First-principles data

We ran r²SCAN and HSE06 on Ba2CuSi2O7 [P-421m] (remark: signs depend on the cell's orientation) and found that its d14 is 5.0 pC/N and its d36 is -0.7 pC/N.